Simulation summary

1. Si: silicon with 2 B added and 3 Si removed, structure 276f26: r2SCAN total energy change from the initial state 0.04 eV